According to r2SCAN, AgZn2InSe4 [I-42m, tetragonal] (-4.5% biaxial strain in the (001) plane) has a lowest zone-center optical phonon frequency (negative if imaginary) of 40.34 1/cm. At the evGW0@r²SCAN level, LaAuSO2 [P2_1, monoclinic] (-1.2% biaxial strain in the (001) plane) shows a calculated Eg^dir of 3.273 eV.